Within HSE06, Fr2NiSe2 (space group Immm) is found to have a calculated band gap of 2.02 eV.
Sr2InAl7 (space group P-4m2) was studied in r2SCAN, where its principal component of the electric field gradient at the strontium site equals 1.73 ×10²¹ V/m², its asymmetry parameter η of the Sr EFG tensor equals 0.20, its Sr quadrupolar coupling magnitude equals 12.8 MHz, its highest-frequency Sr NQR line equals 2.12 MHz, its principal component of the electric field gradient at the indium site equals -8.61 ×10²¹ V/m² and its asymmetry parameter η of the In EFG tensor equals 0.00.
Within r2SCAN, Sc₂Ti₄Ga₃N₃ (space group C2/c) is found to have a density of states at the Fermi energy of 0.37 per eV per atom.
MgNi₂IrO₆ (space group R3) was studied in r²SCAN+U, where its shear modulus equals 83.2 GPa, its E-modulus equals 215 GPa, its transverse contraction ratio equals 0.29, its density equals 7.01 g/cc, its incompressibility K equals 170 GPa and its universal elastic anisotropy index equals 0.06.
Within HSE06, Na₃NpO₄(OH)₂ (space group Fdd2) is found to have a calculated band gap of 3.58 eV.
Ca₂NiAsN (space group P4/mmm) was studied in r2SCAN, where its occupation n_2p per N atom equals 4.5 and its centre of gravity of the occupied N 2p states with respect to the Fermi energy equals -4.11 eV.
Within r2SCAN, Sr4O(SeO3)Se2 (space group Pm) is found to have an occupation n_2p per O atom of 5.0, a band center ε_2p − E_VBM of occupied O states of -3.15 eV, an occupation n_4p per Se atom of 4.3 and a band center ε_4p − E_VBM of occupied Se states of -1.27 eV.
Within r²SCAN shifted to the HSE06 gap, SbP4O12 (space group P21) is found to have a calculated onset energy in excess of the band gap Eg of 0.07 eV, a direct optical absorption onset E_onset at 10 μm⁻¹ of 1.33 eV, an optical absorption coefficient for vertical transitions at a wavelength of 589 nm of 0.00 per μm and a limiting efficiency of a 0.5-micrometre-thick solar cell based on the direct absorption spectrum of 18.3 %.
Within r²SCAN+rVV10, C₁₅H₁₄Br₂O₄ (space group P-1) is found to have a ΔEf of -0.23 eV per atom.
Within r²SCAN+rVV10 shifted to the HSE06 gap, WMoS₄ (space group P-6m2) is found to have a real part of the refractive index at 589 nm with the electric field perpendicular to c of 4.61 and a real part of the refractive index for E ∥ c at 589 nm of 3.07.
LiSrMnCl₆ (space group C2) was studied in r²SCAN+U+rVV10, where its me* equals 4.90 m_e.
Within r2SCAN, Li₃MnNp₃Se₈ (space group R-3m) is found to have a cell volume per atom of 24.6 Å^3/atom.
Within r²SCAN+U, ZnCr₂GeO₆ (space group R3) is found to have an elastic constant C11 of 378 GPa, an elastic constant C12 of 168 GPa, an elastic constant C13 of 138 GPa, an elastic constant C33 of 329 GPa, an elastic constant C44 of 98.7 GPa and an elastic constant C14 of 6.7 GPa.
K₂CoSe₂ (space group Ibam) was studied in r²SCAN+rVV10 shifted to the HSE06 gap, where its refractive index at 589 nm for light polarized along a equals 1.99, its refractive index along the b axis at 589 nm equals 2.00 and its real part of the refractive index for E ∥ c at 589 nm equals 2.19.
C10H6F4O4 (space group P21/c) was studied in r²SCAN+rVV10, where its hole eff. mass (a direction) equals 3.1 m_e.
Y3Ga2 (space group P4/mbm) was studied in r2SCAN, where its average Bader volume of Y equals 20.7 Å^3 and its average Bader volume of Ga equals 32.4 Å^3.
Sr₂BiH (space group P4/nmm) was studied in r²SCAN+rVV10, where its VB1–VB2 splitting equals 0.00 eV.
C₅H₆N₂ (space group P2₁2₁2₁) was studied in r²SCAN+rVV10, where its me* equals 2.70 m_e.
TlBiF₆ (space group P-31c) was studied in r2SCAN, where its electron mass m* in the basal (ab) plane equals 1.2 m_e and its me*[001] equals 0.70 m_e.
Within r²SCAN+rVV10, Na₂Ag₂UTe₄ (space group C2/m) is found to have a centre of gravity of the occupied Te 5s states with respect to the Fermi energy of -11.30 eV, an occupation n_5p per Te atom of 4.6 and a centre of gravity of the occupied Te 5p states with respect to the Fermi energy of -2.74 eV.
Within r2SCAN, KInSiF6 (space group P312) is found to have an energy above the ground-state hull of 72 meV per atom, a cohesive energy of 4.48 eV per atom and a density of 3.12 g/cc.
Within r2SCAN, Ta4Fe2N (space group Fd-3m) is found to have a magnetization M of 0.65 μ_B/atom.
Within r2SCAN, La2SiO4(CO3) (space group P-1) is found to have a principal component of the electric field gradient at the silicon site of 1.58 ×10²¹ V/m², an asymmetry parameter η of the Si EFG tensor of 0.87, a principal component of the electric field gradient at the carbon site of 3.05 ×10²¹ V/m² and an asymmetry parameter η of the C EFG tensor of 0.10.
CaBi2ScO6 (space group R3) was studied in r2SCAN, where its magnitude of the spin contribution to the oxygen magnetic moment in the presence of SOC equals 0.13 μB and its total spin mag. moment incl. SO coupling equals 1.00 μB per formula unit.